Simulation summary

r²SCAN+rVV10 gives F2 H2 Na2 O10 S3 (P2_12_12) a calculated bandgap energy of 6.42 eV. DFT (PBE) gives Co1 Rh2 Te4 (C2/m) a ΔEf of -0.28 eV per atom. r2SCAN meta-GGA gives Ba2 O8 Pb1 V2 (R-3m) a magnetic moment of 0.00 Bohr magnetons per atom. r2SCAN meta-GGA predicts that Fe1 Mn2 Rb1 S4 (P2) has a magnetic moment of 0.62 Bohr magnetons per atom. diffusion Monte Carlo on cohesion (with LDA's fixed nodes, against r²SCAN+rVV10) predicts that anti-K2NiF4-type Ba4Sb2O has a DMC correction to E_coh of -0.34 eV per atom. r²SCAN+rVV10 gives Cs1 In1 P2 (P2_1) a magnetic moment of 0.00 Bohr magnetons per atom. r2SCAN meta-GGA predicts that Hf1 Ir3 Si2 (P-3m1) has a mass per unit volume of 15.05 g/cm^3, an atomization energy per atom of 6.98 eV per atom and a N(EF) of 0.45 per eV per atom. r2SCAN meta-GGA predicts that Ac1 Na1 O6 Re2 (Pmma) has a magnetic moment of 0.00 Bohr magnetons per atom.